According to a mean-field microkinetic model on r2SCAN+rVV10//rev-vdW-DF2 (worse than guessing on published processes), thermal ALD of Ti5Si3 on Si/Ti-terminated Ti5Si3(0001) using TiI4 and then SiH2Cl2 (doses: 10 Pa for 2 s then 100 Pa for 10 s, with 5 s purges) (remark: this model missed its lab check; some by-products' volatility is assumed; self-limited growth, off the film's composition) has a net growth per cycle (GPC) of Si at 300 °C of 0.20 atoms/nm² and a net growth per cycle (GPC) of Ti at 300 °C of 0.18 atoms/nm².
At the level of a mean-field microkinetic model on r2SCAN+rVV10//rev-vdW-DF2 (worse than guessing on published processes), thermal ALD of ZrSi2 on Si-terminated ZrSi2(021) (axes c < a < b) from ZrI4, then SiH3CH3 (doses: 10 Pa for 2 s then 100 Pa for 10 s, with 5 s purges) (remark: this model missed its lab check; saturation is unsure, as dense layers rebuild the surface; no growth of ZrSi2; that may be false, as this functional puts deposition too far uphill) shows a net growth per cycle (GPC) of Si at 100 °C of 0.00 atoms/nm² and a net growth per cycle (GPC) of Zr at 100 °C of 0.00 atoms/nm².